According to GGA-PBE, rhombohedral Li4AgInSn2 [R-3m] (+0.75% strain applied along the [11-20] axis) has an avg. transverse strain ε_T of -0.204 %.
According to r²SCAN, rhombohedral Hf4TiC2N3 [R3m] (-0.75% strain applied along the [0001] axis) has an avg. transverse strain ε_T of 0.160 %.
According to GGA-PBE, tetragonal WPt [P4/mmm] (-4.5% strain applied along the [110] axis) has an avg. transverse strain ε_T of 1.933 %.
According to GGA-PBEsol, rhombohedral LuScO3 [R3m] (+3% strain applied along the [0001] axis) has an avg. transverse strain ε_T of -0.730 %.